DFT results

With PET-OMAD-S (machine-learned potential), we obtain for Na2Mg5Sn3 [I4/mmm] a bulk modulus of 27 GPa.
Calculations on SnMg2SiO6 [R3] with SevenNet-0 (machine-learned potential) yield a bulk modulus of 158 GPa.